Calculated properties

We ran WC on the (0 0 1) face of Pt₂Ni₅Ga₂ (C2/m, monoclinic) (d_slab = 11.0 Å) and found that its electronic DOS in a window of about ±0.2 eV centered on the Fermi energy is 1.443 states/eV per atom.
When Sr₃Zn₂Sn₂ (Immm, orthorhombic) is calculated with HSE06, the electronic DOS in a window of about ±0.4 eV centered on the Fermi energy is 0.361 states/eV per atom.